YB4 (yttrium tetraboride) in P4/mbm, Bi-on-Y substitution, 1 in 8 | HSEsol | density of states within about 0.4 eV of the Fermi energy: 0.088 states/eV per atom
U4Ir4TlIn in P4/m | DFT (PBEsol) | crystallographic density Dx: 16.86 g/cm³ | average nearest-neighbor distance ⟨dNN⟩: 2.797 Å | a: 7.652 Å | c-axis length: 3.432 Å | mean interatomic distance between indium and its 14 nearest neighbouring atoms: 3.227 Å | mean interatomic distance between thallium and its 14 nearest neighbouring atoms: 3.259 Å
Ti2Pt3Zn in C2/m, (100) surface, 8.2 Å film | r2SCAN+rVV10 | work function Φ: 4.22 eV
ordered Cd0.8Zn0.2Te in Cm, (010) facet, 4.5 Å film | rev-vdW-DF2 | electron affinity χ: 3.43 eV
ordered Bi2Te0.5Se2.5 in Cm | optB86b-vdW | ΔE_mix vs. R3m Bi2Te3 and R3m Bi2Se3: -0.510 meV per atom
MgAgLa4HgSn in Pmmm | HSE06 hybrid DFT | E_f: -0.47 eV/atom
YbMnSb2 in P4/nmm, Fe substituting for Mn, 1 in 8 | r2SCAN meta-GGA (remark: doubtful) | energy of substitution: 0.99 eV
ZrNi2Si2 in I4/mmm, Pd-on-Ni substitution, 1 in 10 | HSE06 hybrid DFT | energy of substitution: 0.05 eV
CSiGe2 in Pmn21 | HSE06 hybrid DFT (remark: doubtful: it includes the strain energy of another functional's geometry) | ΔE_mix vs. Pmmn CSi3 and Pmmn CGe3: 0.815 meV per atom
MgMo2Si2 in P4/mbm, Ti substituting for Mo, 1 in 12 | r2SCAN meta-GGA | a: 6.628 Å | c-axis length: 3.315 Å | average of the 6 shortest interatomic distances from the doping site: 2.568 Å | lattice volume change on a per-atom basis: 0.434 %
MgScZn3 in Cmcm, (001) surface, 8.7 Å film | MACE-MPA-0 (machine-learned potential) | surface energy σ: 1.11 J/m²
AlBAs2 in R3m, (11-20) facet, 9.2 Å film | DFT-LDA | electron affinity χ: 4.74 eV